First-principles data

Task: estimate the r2SCAN result for hexagonal Sc₅Au₃ [P6₃/mcm, hexagonal].
Answer: ratio of absorption cross-section to particle volume for a small sphere suspended in water at wavelengths of 400 to 700 nm 20 μm²/μm³ and ratio of absorption cross-section to particle volume for a small sphere suspended in water at wavelengths of 700 to 1350 nm 6.1 μm²/μm³

Q: What does r2SCAN give for orthorhombic ScMoGa [Imma, orthorhombic]?
A: The ratio of absorption cross-section to particle volume for a small sphere suspended in water at wavelengths of 400 to 700 nm is 15 μm²/μm³ and the ratio of absorption cross-section to particle volume for a small sphere suspended in water at wavelengths of 700 to 1350 nm is 4.7 μm²/μm³.